{"formula": "IrTiO4", "sg": "P21/c", "case": "-0.5% uniaxial strain parallel to [001]", "xc": "GGA-PBEsol", "volume [Å³ per atom]": 10.5}